First-principles data

- SnCd6O8 [Fm-3m], neutral point defect O_i, calculated in a cell of 30 atoms: LDA net μ_spin per cell 0.092 μB, largest on-site spin moment 0.028 μB
- NaAuI4O12 [P1], Ge substituting for I (site 2 of 4), 1 in 8: r²SCAN net μ_spin per cell 1 μB, largest on-site spin moment 0.261 μB
- KAsS3 [P21], neutral S-on-As antisite, 30-atom cell: LDA net μ_spin per cell 1 μB, largest on-site spin moment 0.200 μB
- ScSb3Se3Te3 [Cm], Pb substituting for Sb (site 2 of 3), 1 in 9: r2SCAN+rVV10 (remark: doubtful) net μ_spin per cell 0.388 μB, largest on-site spin moment 0.042 μB
- NiWO4 [P2/c], Al substituting for Ni, 1 in 4: AK13 (remark: not the ground state) net μ_spin per cell 5 μB, largest on-site spin moment 1.545 μB
- WMo2Se2Te4 [P-6m2], Sb substituting for W, 1 in 4: rVV10 (remark: doubtful) net μ_spin per cell 0.115 μB, largest on-site spin moment 0.025 μB
- Al7As2Sb5 [Cm], neutral point defect V_Al (site 2 of 7), calculated in a cell of 42 atoms: AM05 (remark: doubtful) net μ_spin per cell 0.922 μB
- Y2OS2 [P21/c], point defect P_S (5-fold site), 1 out of 16: r2SCAN+rVV10 net μ_spin per cell 1 μB, largest on-site spin moment 0.517 μB
- monoclinic zirconium dioxide, point defect In_Zr, 1 out of 16: r2SCAN+D3(BJ)-ATM net μ_spin per cell 1 μB, largest on-site spin moment 0.126 μB
- LiCaSb [Pnma], Ni substituting for Li, 1 in 8: vdW-DF (remark: doubtful: the moment doesn't fit the electron count, so bands are partly filled on this k-mesh) net μ_spin per cell 0.778 μB, largest on-site spin moment 0.480 μB
- PbN3Cl [P21/m], S substituting for Cl, 1 in 6: HSE06 (remark: doubtful) net μ_spin per cell 1 μB
- CaSr2BaSe4 [P2/m], neutral point defect V_Se (next to 2 Ba, 1 Ca and 3 Sr), calculated in a cell of 32 atoms: PBEsol (remark: doubtful) net μ_spin per cell 0.500 μB, largest on-site spin moment 0.015 μB
- GaIn3As4 [P-4m2], point defect Zn_In (site 3 of 3), 1 out of 12: r2SCAN+D3(BJ) (remark: doubtful) net μ_spin per cell 0.240 μB, largest on-site spin moment 0.031 μB
- Sr3SSe2 [Immm], neutral S vacancy, 30-atom cell: r²SCAN net μ_spin per cell 0.002 μB, largest on-site spin moment 0.000 μB
- VTaO4 [P2/c], neutral Ta interstitial, 24-atom cell: r²SCAN (remark: doubtful) net μ_spin per cell 6.999 μB, largest on-site spin moment 2.111 μB
- CrY3BeS7 [P63], point defect Br_S (site 2 of 3), 1 out of 14: r2SCAN+rVV10 (remark: not the ground state) net μ_spin per cell 7 μB, largest on-site spin moment 3.319 μB